Calculated properties

Task: estimate the r2SCAN+rVV10 result for CaSbSe₂F in P4/nmm, #129.
Answer: visible light transmission (VLT) through a 10 nm film 46 %

Task: estimate the r²SCAN result for Lu₂NS in P6₃/mmc, #194.
Answer: visible light transmission (VLT) through a 10 nm film 52 %

Task: estimate the r²SCAN result for BaPdGaAl in R3m.
Answer: visible light transmission (VLT) through a 10 nm film 47 %

Q: What does r2SCAN+rVV10 give for KGe₂Cl₆ in C2/m, #12?
A: The visible light transmission (VLT) through a 10 nm film is 88 %.

Task: estimate the r²SCAN result for Li₂RhH₄ in I4/mmm, #139.
Answer: visible light transmission (VLT) through a 10 nm film 55 %

Task: estimate the r2SCAN+rVV10 result for AgTeBr₄ in Cccm, #66.
Answer: visible light transmission (VLT) through a 10 nm film 65 %

Task: estimate the r²SCAN result for Ba₂NiAsN in P4/mmm, #123.
Answer: visible light transmission (VLT) through a 10 nm film 52 %

Q: What does r2SCAN+rVV10 give for NdTe₂Se in Cmcm, #63?
A: The visible light transmission (VLT) through a 10 nm film is 55 %.